Simulation summary

a tunnelling model on r²SCAN (VASP, relaxed) gives the As-for-Si substitution in layer 4 of a-Ti0.50(Si,Ge)0.50/Si0.5Ge0.5 interface sample 2 (site 1, NN: 1 Ge + 3 Si) a log10 of the specific contact resistivity in Ω·cm² of -9.49.

CCSD(T) at the basis limit predicts that the SiH(SiH3) insertion step at the H3Si–PH2 bond has a complex binding energy of 113.77 kJ mol⁻¹, a barrier to insertion of -31.86 kJ mol⁻¹ and an energy of reaction of -234.45 kJ mol⁻¹.

r²SCAN (CP2K, on a learned potential's structure) gives a Σ5 twist (100) grain boundary in Cu a GB resistance-area product (RA) of 0.1516 fΩ m².

r²SCAN (VASP) gives chemisorbed O on 1 ML Co/Fe(110) strained by +4% an energy of adsorption of oxygen at 1/4 ML surface coverage of -2.87 eV, a differential Ead of O (θ from 1/4 to 1/2 ML) of -2.06 eV, a ΔE_ads(O, 1/2 → 1 ML) of -1.30 eV, a Δφ(θ = 1/4 ML) of 0.59 eV and a perpendicular O–substrate stretch at θ = 1/4 ML of 434 cm-1.

PET-MAD (a learned potential) predicts that Si hopping along O-Si⁴⁺-O in amorphous SiO2, model B (around 112: Si-O-Si 145° and 138°) at +8.0% strain has a reaction energy of the hop of -0.856 eV and a migration energy of 1.69 eV.

DFT (r2SCAN) gives the Ga-for-Si substitution in layer 3 of a-Ti0.33(Si,Ge)0.67/Si0.5Ge0.5 interface sample 3 (site 1, NN: 1 Ge + 3 Si) a volume change on adding the dopant of 1.61 Å^3, an energy remaining after the dopant is removed of 0.00057 eV and a magnitude of the residual volume change after removing the dopant of 0.23 Å^3.

the mean of r²SCAN and BEEF-vdW predicts that chemisorbed oxygen on Hf(0001) has an energy of adsorption of oxygen at 1/4 ML surface coverage of -6.23 eV, a differential Ead of O (θ from 1/4 to 1/2 ML) of -6.05 eV, a ΔE_ads(O, 1/2 → 1 ML) of -5.31 eV, a Δφ(θ = 1/4 ML) of -0.29 eV, a perpendicular O–substrate stretch at θ = 1/4 ML of 447 cm-1 and an energy of interchanging the first and second layers of the O-covered surface of 0.00 eV/atom.

r²SCAN (our DFT code, on a learned potential's structure) predicts that a (10-14) grain boundary in Ru, second form, with its roomy atom taken out, in a 2-fold cell has a GB resistance-area product (RA) of 0.5889 fΩ m².

PET-MAD (a learned potential) predicts that O hopping along O-Si⁴⁺-O in amorphous SiO2, model E (around 42: Si-O-Si 123° and 127°) with charge -1 has a formation energy (references: atom in bulk crystalline Si, host with the same charge) of 3.97 eV and a reaction energy of the hop of 1.03 eV.

OrbMol (a learned potential, on PBE0 structures) gives Cl3Si–Cl bond insertion by BCl a complex binding energy of 5.55 kJ mol⁻¹ and an energy of reaction of -232.83 kJ mol⁻¹.

PET-MAD (a learned potential) gives the Al atom migrating along the Si(II)–O–Ge linkage, where Ge occupies the Si(IV) position, in model B of the interface between Si(001) and SiO2 (across 21, 150° Si–O–Si angle) a reaction energy of the hop of -0.826 eV and a migration energy of 0.547 eV.

PET-MAD (a learned potential) predicts that a Σ3 twist (110) grain boundary in Mo with O in hole 2 and its roomy atom taken out, in a 3-fold cell has an energy of segregation per defect of -0.9 eV, a grain boundary formation energy of 0.899 J m-2 and an excess volume ΔV/A of 0.299 Å.